Calculated properties

[r²SCAN] Cs₈Sb₂O₉ [#2]: mass per unit volume = 4.71 g/cm³, cohesive energy per atom = 3.51 eV per atom
[r2SCAN+rVV10] CdPb₂TeO₆ [#148]: mass per unit volume = 8.95 g/cm³, energy above the lowest-energy combination of other phases = 8 meV atom⁻¹, cohesive energy per atom = 4.05 eV per atom; vs experiment: CdPb2TeO6 (monoclinic): density 8.932 g/cm³ (calculated from X-ray cell)
[r²SCAN] Ga₂Zr [#141]: mass per unit volume = 7.22 g/cm³, cohesive energy per atom = 4.40 eV per atom, DOS at E_F = 0.33 per eV per atom
[r2SCAN+rVV10] GaBePTe [#156]: mass per unit volume = 4.64 g/cm³, energy above the lowest-energy combination of other phases = 28 meV atom⁻¹, cohesive energy per atom = 3.70 eV per atom
[r²SCAN] Ir₃La [#166]: mass per unit volume = 16.02 g/cm³, energy above the lowest-energy combination of other phases = 4 meV atom⁻¹, cohesive energy per atom = 6.91 eV per atom, DOS at E_F = 0.81 per eV per atom
[r²SCAN] Be₂Cu₂Rh [#139]: mass per unit volume = 7.89 g/cm³, energy above the lowest-energy combination of other phases = 29 meV atom⁻¹, cohesive energy per atom = 4.50 eV per atom, DOS at E_F = 0.21 per eV per atom
[r²SCAN] WNaO₃ [#221]: mass per unit volume = 7.27 g/cm³, energy above the lowest-energy combination of other phases = 4 meV atom⁻¹, cohesive energy per atom = 5.80 eV per atom, DOS at E_F = 0.19 per eV per atom
[r²SCAN] Fe₂CeGe₂ [#139]: mass per unit volume = 7.49 g/cm³, energy above the lowest-energy combination of other phases = 2 meV atom⁻¹, cohesive energy per atom = 4.66 eV per atom, DOS at E_F = 0.39 per eV per atom
[BEEF-vdW] Pd₆Si₂P [#174]: mass per unit volume = 9.08 g/cm³, DOS at E_F = 0.21 per eV per atom
[r2SCAN+rVV10] ZnPbCl₆ [#5]: mass per unit volume = 3.96 g/cm³, energy above the lowest-energy combination of other phases = 47 meV atom⁻¹, cohesive energy per atom = 2.67 eV per atom
[r²SCAN] RuYGe [#62]: mass per unit volume = 7.80 g/cm³, energy above the lowest-energy combination of other phases = 47 meV atom⁻¹, cohesive energy per atom = 5.53 eV per atom, DOS at E_F = 0.77 per eV per atom
[r²SCAN] CsNdTi2O6 [P4/mmm]: mass per unit volume = 4.88 g/cm³, energy above the lowest-energy combination of other phases = 38 meV atom⁻¹